Computed values

We ran r2SCAN+rVV10 with HSE06 band edges on As on the S site (As_{S}) in dirubidium disulfide [P6̄2m] (4h position, fractional coordinates 1/3, 2/3, 0.18) and found that its no. of unpaired e⁻ (charge +1) is 2, its no. of unpaired e⁻ (charge 0) is 1 and its no. of unpaired e⁻ (charge -1) is 0.00.
When N on S's site in Lu5GaS9 [P-1] (site 2i at 0.48 0.33 0.04) is calculated with r2SCAN with HSE06 band edges, the no. of unpaired e⁻ (charge +2) is 1, the no. of unpaired e⁻ (charge +1) is 0.00, the no. of unpaired e⁻ (charge 0) is 1 and the no. of unpaired e⁻ (charge -1) is 0.00.
When a Fe-site vacancy (V_{Fe}) in iron trigallide [P4₂/mnm] is calculated with r2SCAN with HSE06 band edges (remark: further charges may be stable), the no. of unpaired e⁻ (charge +1) is 1, the no. of unpaired e⁻ (charge -1) is 1 and the no. of unpaired e⁻ (charge -2) is 0.00.
When vanadium on the Ga site in ordered In₀.₁₂₅Ga₀.₈₇₅N [Cm] (crystallographic site 4b, atomic coordinates (0.25, 0.25, 0.5)) is calculated with r2SCAN with HSE06 band edges (remark: further charges may be stable), the no. of unpaired e⁻ (charge +2) is 0.00, the no. of unpaired e⁻ (charge +1) is 1 and the no. of unpaired e⁻ (charge 0) is 2.
We ran r2SCAN with HSE06 band edges on a Te-site vacancy (V_{Te}) in AgAsTeO₆ [P3̄1c] and found that its no. of unpaired e⁻ (charge -3) is 1.
When a Sb-site vacancy (V_{Sb}) in Hf₂Pd₂AlSb [I4̄2d] is calculated with r2SCAN with HSE06 band edges, the no. of unpaired e⁻ (charge +1) is 0.00 and the no. of unpaired e⁻ (charge 0) is 1.
When Ge on Ta's site in B-Ta2O5 [C2/c] is calculated with r2SCAN with HSE06 band edges, the no. of unpaired e⁻ (charge +1) is 0.00, the no. of unpaired e⁻ (charge 0) is 1 and the no. of unpaired e⁻ (charge -1) is 0.00.
We ran r2SCAN with HSE06 band edges on Li on the Zn site (Li_{Zn}) in zinc orthosilicate-III [Pnma] (remark: further charges may be stable) and found that its no. of unpaired e⁻ (charge 0) is 1 and its no. of unpaired e⁻ (charge -1) is 0.00.
We ran r2SCAN with HSE06 band edges on Al on the Sn site (Al_{Sn}) in In₂SnO₅ [Cmcm] (remark: further charges may be stable) and found that its no. of unpaired e⁻ (charge +1) is 0.00, its no. of unpaired e⁻ (charge 0) is 1 and its no. of unpaired e⁻ (charge -1) is 0.00.
When a Se antisite on the Hg site (Se_{Hg}) in defect chalcopyrite HgAl₂Se₄ is calculated with r2SCAN with HSE06 band edges, the no. of unpaired e⁻ (charge +2) is 0.00, the no. of unpaired e⁻ (charge +1) is 1, the no. of unpaired e⁻ (charge 0) is 0.00 and the no. of unpaired e⁻ (charge -2) is 0.00.
When Cl on the O site (Cl_{O}) in dithorium oxide phosphate [Cmce] (4a site at (0, 0, 0)) is calculated with r2SCAN with HSE06 band edges, the no. of unpaired e⁻ (charge +1) is 0.00, the no. of unpaired e⁻ (charge 0) is 1 and the no. of unpaired e⁻ (charge -1) is 0.00.
When a Ge-site vacancy (V_{Ge}) in barium tetragermanate [P321] (6g site at (0.15, 0.66, 0.59)) is calculated with r2SCAN with HSE06 band edges, the no. of unpaired e⁻ (charge -3) is 1 and the no. of unpaired e⁻ (charge -4) is 0.00.
We ran r2SCAN+rVV10 with HSE06 band edges on H vacancy in C5H5AgClN3O3 [P21212] (site 4c at 0.26 0.53 0.7) and found that its no. of unpaired e⁻ (charge 0) is 1 and its no. of unpaired e⁻ (charge -1) is 0.00.
We ran r2SCAN with HSE06 band edges on W on the Ta site (W_{Ta}) in M'-type yttrium orthotantalate and found that its no. of unpaired e⁻ (charge +1) is 0.00, its no. of unpaired e⁻ (charge 0) is 1, its no. of unpaired e⁻ (charge -1) is 2 and its no. of unpaired e⁻ (charge -3) is 0.00.
When a native Mo interstitial (Moᵢ) in epsilon-molybdic oxide is calculated with r2SCAN+rVV10 with HSE06 band edges (remark: further charges may be stable), the no. of unpaired e⁻ (charge +6) is 0.00, the no. of unpaired e⁻ (charge +5) is 1, the no. of unpaired e⁻ (charge +4) is 0.00, the no. of unpaired e⁻ (charge +3) is 1, the no. of unpaired e⁻ (charge +1) is 1 and the no. of unpaired e⁻ (charge 0) is 0.00.
When Yb on the Li site (Yb_{Li}) in LiBeP [P4/nmm] is calculated with r2SCAN with HSE06 band edges, the no. of unpaired e⁻ (charge +2) is 1 and the no. of unpaired e⁻ (charge +1) is 0.00.
When B on the W site (B_{W}) in 2H-tungsten(IV) selenide is calculated with r2SCAN+rVV10 with HSE06 band edges (remark: further charges may be stable), the no. of unpaired e⁻ (charge 0) is 1.
When an Au-site vacancy (V_{Au}) in AuAlTe₂ [P4₂/m] is calculated with r2SCAN+rVV10 with HSE06 band edges, the no. of unpaired e⁻ (charge +1) is 0.00, the no. of unpaired e⁻ (charge 0) is 1 and the no. of unpaired e⁻ (charge -1) is 0.00.
We ran r2SCAN+rVV10 with HSE06 band edges on S vacancy in 3R-MoSeS [R3m] and found that its no. of unpaired e⁻ (charge 0) is 0.00, its no. of unpaired e⁻ (charge -1) is 1 and its no. of unpaired e⁻ (charge -2) is 2.
When a Si-site vacancy (V_{Si}) in K₂Ca₆Si₄O₁₅ [P2/c] (4g site at (0.22, 0.21, 0.24)) is calculated with r2SCAN with HSE06 band edges, the no. of unpaired e⁻ (charge +1) is 1, the no. of unpaired e⁻ (charge 0) is 0.00, the no. of unpaired e⁻ (charge -1) is 1, the no. of unpaired e⁻ (charge -2) is 0.00, the no. of unpaired e⁻ (charge -3) is 1 and the no. of unpaired e⁻ (charge -4) is 0.00.
When Sb on Ge's site in Li2SrGeS4 [I-42m] is calculated with r2SCAN with HSE06 band edges, the no. of unpaired e⁻ (charge +1) is 0.00, the no. of unpaired e⁻ (charge 0) is 1 and the no. of unpaired e⁻ (charge -1) is 0.00.
When a native Sr interstitial (Srᵢ) in strontium metaborate [Pbcn] is calculated with r2SCAN with HSE06 band edges (remark: further charges may be stable), the no. of unpaired e⁻ (charge +2) is 0.00, the no. of unpaired e⁻ (charge +1) is 1 and the no. of unpaired e⁻ (charge 0) is 0.00.
When Cr on the Sc site (Cr_{Sc}) in ScVO₂(SeO₃)₂ [P2₁/c] is calculated with r2SCAN with HSE06 band edges, the no. of unpaired e⁻ (charge +2) is 1, the no. of unpaired e⁻ (charge +1) is 2 and the no. of unpaired e⁻ (charge 0) is 3.
We ran r2SCAN with HSE06 band edges on N on O's site in Sr3O(CO4) [I4/mcm] (site 16l at 0.12 0.62 0.33) and found that its no. of unpaired e⁻ (charge +2) is 1, its no. of unpaired e⁻ (charge +1) is 0.00, its no. of unpaired e⁻ (charge 0) is 1 and its no. of unpaired e⁻ (charge -1) is 0.00.
When a Cs-site vacancy (V_{Cs}) in anti-CdCl2-type cesium monoxide [R3̄m] is calculated with r2SCAN+rVV10 with HSE06 band edges, the no. of unpaired e⁻ (charge +1) is 0.00, the no. of unpaired e⁻ (charge 0) is 1 and the no. of unpaired e⁻ (charge -1) is 0.00.
When C on the N site (C_{N}) in chalcopyrite-type CuPN₂ is calculated with r2SCAN with HSE06 band edges, the no. of unpaired e⁻ (charge 0) is 1 and the no. of unpaired e⁻ (charge -1) is 0.00.
We ran r2SCAN with HSE06 band edges on interstitial Al in rhombohedral Al4C3 [R-3m] (remark: further charges may be stable) and found that its no. of unpaired e⁻ (charge +3) is 0.00, its no. of unpaired e⁻ (charge +2) is 1 and its no. of unpaired e⁻ (charge +1) is 0.00.
When Li on Zn's site in Cd2ZnSe3 [Imm2] is calculated with r2SCAN+rVV10 with HSE06 band edges (remark: further charges may be stable), the no. of unpaired e⁻ (charge 0) is 1 and the no. of unpaired e⁻ (charge -1) is 0.00.
We ran r2SCAN+rVV10 with HSE06 band edges on a Mg-site vacancy (V_{Mg}) in ordered Mg₀.₅Zn₀.₅Se [Pna2₁] and found that its no. of unpaired e⁻ (charge -1) is 1 and its no. of unpaired e⁻ (charge -2) is 0.00.
When a Na-site vacancy (V_{Na}) in NaBaPdH₃ [P6₃/mmc] is calculated with r2SCAN with HSE06 band edges, the no. of unpaired e⁻ (charge +1) is 0.00, the no. of unpaired e⁻ (charge 0) is 1 and the no. of unpaired e⁻ (charge -1) is 0.00.
We ran r2SCAN with HSE06 band edges on a native Ti interstitial (Tiᵢ) in strontium titanium oxide [P4mm] (remark: further charges may be stable; By its imaginary polar vibration the perfect crystal would distort at 0 K, and these numbers are for the undistorted form) and found that its no. of unpaired e⁻ (charge +4) is 0.00 and its no. of unpaired e⁻ (charge +3) is 1.
We ran r2SCAN+rVV10 with HSE06 band edges on Cl vacancy in ScOCl [Pmmn] (remark: further charges may be stable) and found that its no. of unpaired e⁻ (charge +1) is 0.00 and its no. of unpaired e⁻ (charge 0) is 1.